Simulation summary

Calculations on Ge interstitial in a-Ti$_{47}$N$_{33}$O$_{20}$ (relaxed from the largest voids, mean over sites) with r²SCAN (remark: a learned potential made the glass) yield a Bader charge of Ge at its equilibrium site of -0.59 e, a Bader volume of Ge at rest of 21.8 Å3, a magnetic moment of Ge at rest (not at a saddle point) of 0 μB and a minimum interatomic distance to Ge at its resting site of 2.08 Å.
With r²SCAN, we obtain for Ge on N's site in Nb2N (P-31m) (the lowest of the inequivalent sites) a partial charge on germanium from Bader analysis of -1.35 e, a magnetic moment on the Ge atom of 0 μB, a V$_{rel}$ of 16.6 Å3, a shortest germanium-niobium distance of 2.41 Å and a shortest germanium-nitrogen distance of 3.13 Å.
Calculations on Ge interstitial in a-Cu$_{50}$Zr$_{50}$ (relaxed from the largest voids, mean over sites) with r²SCAN (remark: a learned potential made the glass) yield a Bader charge of Ge at its equilibrium site of -1.36 e, a Bader volume of Ge at rest of 21.5 Å3, a magnetic moment of Ge at rest (not at a saddle point) of 0 μB and a minimum interatomic distance to Ge at its resting site of 2.50 Å.
With r²SCAN, we obtain for Ge interstitial in a-Ni$_{55}$W$_{45}$ (relaxed from the largest voids, mean over sites) (remark: a learned potential made the glass) a QTAIM charge of Ge at the saddle point of the hop with the smallest migration barrier of -0.17 e, a Ge Bader volume in the transition state for the lowest-barrier migration hop of 13.3 Å3, a magnetic moment of Ge at the saddle point of the lowest-barrier hop of 0 μB and a nearest-neighbor distance of Ge at the saddle point of the lowest-barrier hop of 2.23 Å.
With r²SCAN, we obtain for a Pd$_\text{Ge}$ center in rutile germanium oxide (charge 0, atom: Ge with 6 O at 1.86 to 1.92 Å, 2.9 Å from the defect) a ground-state Bader charge of Ge of 2.59 e and a Ge Bader charge variation ΔQ with respect to the perfect lattice of 0.01 e.
Calculations on a surface Ge atom (bonded to 3 Ge, and to P of the adsorbate; 0.7 Å below the adsorbate-free surface's top heavy atom) beside intact adsorbed PH3 on bare Ge(100), with buckled dimers (p(2×2)) (coverage 0.78 per nm²) with r2SCAN on r2SCAN+rVV10 geometries yield a ground-state Bader charge of Ge of 0.07 e and a Bader charge on core-ionised Ge, counting the hole's positive charge of -0.14 e.
With r²SCAN, we obtain for the N$_\text{C}$–Ge$_\text{Si}$ pair in 4H-silicon carbide (No. 186) (4H polytype, charge +1, on the Si site with 4 C at 1.89 to 1.90 Å and the C site with 4 Si at 1.88 to 1.90 Å, atom: Ge with 3 C at 1.93 Å and 1 N at 2.03 Å, part of the defect) a ground-state Bader charge of Ge of 1.57 e.
With r2SCAN on r2SCAN+rVV10 geometries, we obtain for a surface Ge atom (bonded to 2 Si and Ge, and to Cl of the adsorbate; 0.5 Å below the adsorbate-free surface's top heavy atom) beside reacted ClF3 (split into Cl (on Ge) and 3 × F (on Si)) on bare Si0.5Ge0.5(100), with buckled dimers (p(2×2)) (coverage 0.82 per nm²) (remark: one random arrangement of the alloy; other products may be lower) a ground-state Bader charge of Ge of 0.29 e and a Bader charge on core-ionised Ge, counting the hole's positive charge of -0.15 e.
With r²SCAN, we obtain for one additional Ge atom in an H-free amorphous SiOC network with 9% C (charge +2, mean over cells' lowest sites) (remark: the glass is a bond-switching model) an atoms-in-molecules (AIM) charge on Ge of 1.44 e and a net spin moment of 0.0 μB.